Crystal; Symmetry; Case; Functional; Remark; Result
PtSTe₃Ti; No. 156; neutral Pt-on-Ti antisite defect, 24 atoms per supercell; rVV10; doubtful; net spin magnetization integrated over the cell 0.000 μ_B
tetragonal tungsten trioxide; No. 130; substitutional Hf on the W site, sublattice concentration 1/8; MS-PBEl; doubtful: the moment doesn't fit the electron count, so bands are partly filled on this k-mesh; "net spin magnetization integrated over the cell 1.778 μ_B; largest local spin magnetic moment μ_spin 0.166 μ_B"
cubic potassium tantalate; -; substitutional Ag on the Ta site, dopant: Ag, 25%; r2SCAN+rVV10; doubtful: the moment doesn't fit the electron count, so bands are partly filled on this k-mesh; "net spin magnetization integrated over the cell 1.062 μ_B; largest local spin magnetic moment μ_spin 0.168 μ_B"
BeCu₂S₄Si; No. 121; substitutional I on the S site, sublattice concentration 1/20; mTASK; -; "net spin magnetization integrated over the cell 1 μ_B; largest local spin magnetic moment μ_spin 0.306 μ_B"